First-principles data

[hybrid DFT (HSE06)] RhCo3 (Pm-3m), (311) surface, 4.3 Å film: workfunction = 4.39 eV
[DFT (LDA)] Mg-Pt-In compound MgPtIn (I4mm), (100) surface, 8.7 Å slab: workfunction = 4.14 eV